DFT results

As measured, MnS2 (pyrite, Pa-3) has an ordered moment of 5 μB (for Mn). manganese disulfide in P4$_{2}$/nmc was studied in r²SCAN+rVV10, where its maximum magnetic moment on an individual atom equals 3.09 μ_B, its saturation magnetic polarisation J$_{s}$ equals 0.56 T, its magnitude of the spin polarization at the Fermi level equals 100 % and its energy change from FM to the most stable non-FM ordering equals 47 meV per magnetic atom.

YVCo$_{3}$ in Pmmn was studied in r2SCAN, where its formation energy equals -0.09 eV atom⁻¹.

Within r2SCAN, YGa$_{4}$N$_{5}$ in Pca2$_{1}$ is found to have a V/N of 12.3 A^3/atom.

TiNb$_{2}$Fe$_{4}$Sn in P4/mmm was studied in r2SCAN, where its net spin moment equals 0.00 Bohr magnetons per atom.

Within r²SCAN+U, Li$_{8}$Mn$_{3}$Ge$_{4}$O$_{15}$ in Cm is found to have a formation energy of -2.13 eV atom⁻¹.

Within r2SCAN, Mg$_{4}$ScPS$_{4}$ in I4/m is found to have a formation energy of -1.62 eV atom⁻¹.

VSbO$_{4}$Se in P1 was studied in r²SCAN+U+rVV10, where its maximum magnetic moment on an individual atom equals 1.54 μ_B, its saturation magnetic polarisation J$_{s}$ equals 0.00 T and its energy change from FM to the most stable non-FM ordering equals -5 meV per magnetic atom.

cobalt dioxide in Ia$\bar{3}$ was studied in r²SCAN+U, where its net spin moment equals 0.00 Bohr magnetons per atom.

Ce$_{2}$MnN$_{3}$ in Immm was studied in r2SCAN, where its net spin moment equals 0.00 Bohr magnetons per atom.

Within r2SCAN, MgMn$_{4}$Ge$_{3}$ in P4/nmm (remark: the magnetic order is undecided) is found to have a maximum magnetic moment on an individual atom of 4.05 μ_B, a saturation magnetic polarisation J$_{s}$ of 0.00 T, a magnitude of the spin polarization at the Fermi level of 0.00 % and an energy change from FM to the most stable non-FM ordering of -73 meV per magnetic atom.

BiNiO$_{2}$F in Cc was studied in r²SCAN+rVV10, where its V/N equals 12.5 A^3/atom.

Zr4V5Mo3 in P-6m2 was studied in PBEsol, where its net spin moment equals 0.00 Bohr magnetons per atom.

Within r2SCAN, the (110) surface of NbWB$_{2}$ in I4$_{1}$md is found to have a work function of 4.41 eV.

Within r2SCAN, Nb2VMn6 in Cm is found to have a volumetric mass density of 7.31 g cm⁻³, a formation energy ΔE$_{cp}$ relative to the most competing phases of 106 meV atom⁻¹, an atomization energy per atom of 4.07 eV atom⁻¹ and an electronic density of states at the Fermi level N(E$_{F}$) of 0.78 per eV per atom.

Within r²SCAN+rVV10, TiTa$_{4}$Se$_{2}$S$_{6}$ in P6$_{3}$/mmc is found to have a volumetric mass density of 7.79 g cm⁻³, a formation energy ΔE$_{cp}$ relative to the most competing phases of -5 meV atom⁻¹, an atomization energy per atom of 6.10 eV atom⁻¹ and an electronic density of states at the Fermi level N(E$_{F}$) of 0.29 per eV per atom.

Nb$_{6}$Mn$_{6}$BeSi$_{4}$C in P$\bar{6}$2m was studied in r2SCAN (remark: the magnetic order is undecided), where its maximum magnetic moment on an individual atom equals 2.71 μ_B, its saturation magnetic polarisation J$_{s}$ equals 0.00 T, its magnitude of the spin polarization at the Fermi level equals 0.00 % and its energy change from FM to the most stable non-FM ordering equals -65.6 meV per magnetic atom.

Within r²SCAN+DMFT at 600 K with a fixed double counting, Ti$_{2}$Nb$_{7}$MoTe$_{16}$ in P$\bar{6}$m2 (double counting: fixed, bands: r2scan, kelvin: 600) is found to have a magnetic-ion contribution to the states at the poorer edge of the DMFT gap (0 if there is no gap or a wide band sets it) of 0.00 %.

Within r2SCAN, the (010) surface of CoPd5Ge3 in Amm2 is found to have a γ$_{surf}$ of 1.30 J m-2.

FeBSe$_{3}$ in C2/m was studied in r²SCAN+rVV10, where its V/N equals 18.3 A^3/atom.

ZrRuO4 in Pca21 was studied in r2SCAN, where its maximum magnetic moment on an individual atom equals 0.97 μ_B, its saturation magnetic polarisation J$_{s}$ equals 0.00 T and its magnitude of the spin polarization at the Fermi level equals 0.00 %.

Within r²SCAN+DMFT at 600 K with a fixed double counting, TiFe2Zn in Fm-3m (double counting: fixed, bands: r2scan, kelvin: 600) is found to have a magnetic-ion contribution to the states at the poorer edge of the DMFT gap (0 if there is no gap or a wide band sets it) of 0.00 %.

Within r2SCAN, Pd8Si in Cmmm is found to have a net spin moment of 0.00 Bohr magnetons per atom.

Within r2SCAN, LaMo$_{2}$Al$_{20}$ in Fd$\bar{3}$m is found to have a volumetric mass density of 3.74 g cm⁻³, a formation energy ΔE$_{cp}$ relative to the most competing phases of 19 meV atom⁻¹, an atomization energy per atom of 3.99 eV atom⁻¹ and an electronic density of states at the Fermi level N(E$_{F}$) of 0.45 per eV per atom.

YFeGeSi in Cmcm (double counting: fixed, bands: r2scan, kelvin: 600) was studied in r²SCAN+DMFT at 600 K with a fixed double counting, where its magnetic-ion contribution to the states at the poorer edge of the DMFT gap (0 if there is no gap or a wide band sets it) equals 0.00 %.